{"formula": "MgYGe", "sg": "I4/mmm", "case": "(001) surface, 22.7 Å film", "xc": "DFT-HSE06", "calculated band gap [eV]": 0.0}
{"formula": "FrLuS2", "sg": "P63/mmc", "case": "(11-20) surface, 4.0 Å film", "xc": "DFT-PBEsol", "calculated band gap [eV]": 2.8}
{"formula": "Ba4PbAt4", "sg": "No. 12", "xc": "N12-SX", "calculated band gap [eV]": 0.8}
{"formula": "Y3Cu", "sg": "P4/mmm", "case": "(110) surface, 4.9 Å film", "xc": "r2SCAN+SOC", "calculated band gap [eV]": 0.0}